According to transition-state theory on rev-vdW-DF2//r2SCAN+rVV10 (no better than guessing on published processes), the initial uptake of MoCl5 after the inhibitor butylphosphonic acid (100 Pa; a layer with a one-molecule gap in each cell wherever it stays) on bare Mo(110) versus AlN(0001), with NH2 on three in four of the top Al atoms and NH3 on the rest (precursor at 10 Pa) (remark: this method missed its lab check on sticking probabilities; first steps on ideal surfaces, not a film's selectivity; the limits are for a further step that takes 1 s or no time; this approach missed its lab check on selectivity) has a lower limit of the common logarithm of the Mo(110)-to-AlN uptake-rate ratio at 250 °C of -0.6 and a maximum log10 ratio of uptake rates, Mo(110) over AlN, at 250 °C (upper bound) of 4.6.